Simulation summary

| Compound | Symmetry | System | Functional | Remark | Result |
|---|---|---|---|---|---|
| ordered In₀.₅Al₀.₅Sb | #160 | (11-20) face, 6.8 Å film | HSE06@PBE | - | electron affinity 4.39 eV |
| lanthanum yttrium oxide | #12 | - | PBEsol | - | average nearest-neighbor distance around La (CN = 7) 2.466 Å |
| vanadium monoboride | - | (001)-oriented slab, about 9 Å thick, with Ni for the outermost V | PBEsol | - | density of states N(E) averaged over approximately EF ± 0.2 eV 0.550 states/eV per atom |
| B2 AuMg | - | - | PBEsol | - | density of states N(E) averaged over approximately EF ± 0.4 eV 0.277 states/eV per atom |
| MnSiSb₂ | #156 | (11-20) face, 8.1 Å film | LDA | - | net magnetic moment μ 0.78 μ_B/atom |
| rutile iridium oxide | - | (001) face, 7.9 Å film | LDA | - | density of states N(E) averaged over approximately EF ± 0.2 eV 0.842 states/eV per atom |
| ordered Sn₀.₅Si₀.₅O₂ | #20 | (110) face, 5.1 Å film | HSE06@PBE | - | electron affinity 5.15 eV |
| Ga₄Al₂Se₃S₃ | - | 2D sheet | RPBE | doubtful | ionization potential 5.89 eV |